Simulation summary

Ta substituting for Al at the Σ3 (112)[11̄0] symmetric tilt grain boundary in RhAl with the CsCl structure, most stable site, solute coverage of 1 atom per 0.87 nm² by r2SCAN -> r_min(Ta–Rh) measured from the solute 2.56 Å, r_min(Ta–Al) measured from the solute 3.06 Å, net atomic charge of the Ta solute (Bader) 1.53 e, Voronoi volume of the Ta solute 14.3 Å³